DFT results

LaC3O6H3 [R3m]
functional: PBEsol
cell volume per atom: 10 A^3/atom

trigonal In<sub>8</sub>NAs<sub>4</sub>Sb<sub>3</sub> [#156]
functional: PET-OMat-S (machine-learned potential)
elastic tensor component C<sub>44</sub>: 17.41 GPa
Poisson's ratio ν<sub>H</sub> in the Hill approximation: 0.363
isotropic aggregate V<sub>P</sub>: 3.341 km/s
S-wave velocity of the polycrystalline material: 1.549 km/s
Debye temperature Θ<sub>D</sub> from the average sound velocity: 166.4 K

trigonal Al<sub>2</sub>GeGa<sub>5</sub> [#156]
functional: PBEsol
cell volume per atom: 22 A^3/atom

tetragonal LaIrSi<sub>3</sub> [#107], (110)-plane biaxial strain: -2.25%
functional: vdW-DF-cx
electronic density of states near the Fermi level (within about 0.2 eV): 0.326 states/eV per atom
total energy per atom referenced to zero strain: 13.91 meV/atom
average in-plane stress (tensile positive): -5.590 GPa

C16 Zr<sub>2</sub>Rh, (001)-plane biaxial strain: -1.5%
functional: PET-OMat-S (machine-learned potential)
cell volume per atom: 20 A^3/atom

rhombohedral InAlPSb [#160]
functional: HSE06@PBE
computed minimum direct band gap: 0.741 eV

MoO<sub>3</sub>, sheet, under an in-plane biaxial strain of -0.8%
functional: PBE
avg. NN distance r<sub>NN</sub>: 1.765 Å
distance between the outermost atomic planes: 6.458 Å
minimum first-shell coordination distance d<sub>min</sub> of Mo: 1.680 Å
longest Mo bond length in the first coordination shell: 2.161 Å

Rb2CrO3 [Cmce]
functional: PBE+U
cell volume per atom: 20 A^3/atom